DFT results

At the DFT (r2SCAN) level, Sc2WO6 (P4_2/mnm, #136) shows an energy separation ΔE to the next valence band of 0.24 eV.
According to DFT (r2SCAN), RbErO2 (R-3m) has an energy separation ΔE to the next valence band of 0.00 eV.